formula  system  method  remark  result
bare AlN(10-10)  etch step CCl4(g) → CCl3 (on 2 Al) + Cl (on 1 Al), where the CCl3 is held only through its Cl, with no bond from its C to the surface (CCl4 breaking its C-Cl bond), 0.93 nm² cell  HSE06-D3(BJ)//r2SCAN+rVV10  not checked against measurements  adsorption energy before reaction (negative if bound) -1.02 eV
a-InGaZnO (In:Ga:Zn = 3:1:2)  O atom (neighbours Ga at 1.93 Å (which has 4 O), In at 2.23 Å (5 O), In at 2.24 Å (6 O), In at 2.31 Å (5 O)), defect-free, quenched sample 5, 1 eV broadening, energy scale calibrated to ZnO's measured peak  r2SCAN with half a core hole  such values missed their lab check; a learned potential made the glass  onset of the O K-edge absorption (where the cross-section reaches 0.25 Mb) 531.91 eV; centroid of the O K-edge absorption (over 528 to 548 eV) 538.41 eV; peak energy of the O K-edge absorption (1st of 3 peaks) 533.6 eV; peak energy of the O K-edge absorption (2nd of 3 peaks) 535.2 eV; peak energy of the O K-edge absorption (3rd of 3 peaks) 538.6 eV
monoclinic P21/c ZrO2 with 12.5% cation-site Y doping and 3.12% of O sites vacant for charge compensation  clamped to the polar phase's (001) plane at +2% biaxial strain, in its own lowest orientation, one quasi-random Zr28Y4O62 cell  r2SCAN+rVV10  not checked against measurements; a more distorted form of the stress-free polar phase is lower  energy relative to the polar Pca21 film -59.8 meV per formula unit
gas-phase formation of Ti(NH2)2Br2 and HBr from Ti(NH2)Br3 and NH3 by protonolysis  -  transition-state theory with Eckart tunneling on CCSD(T)//ωB97X-D3(BJ)  the same calculation in ωB97M-V missed its lab check on rates; its basis overbinds saddles with such heavy atoms, so the barrier is probably too low  log10 of the rate constant in cm³ molecule⁻¹ s⁻¹ (100 °C, high-pressure limit) -22.6; log10 of the rate constant in cm³ molecule⁻¹ s⁻¹ (200 °C, high-pressure limit) -20.8; log10 of the rate constant in cm³ molecule⁻¹ s⁻¹ (300 °C, high-pressure limit) -19.5; log10 of the rate constant in cm³ molecule⁻¹ s⁻¹ (400 °C, high-pressure limit) -18.7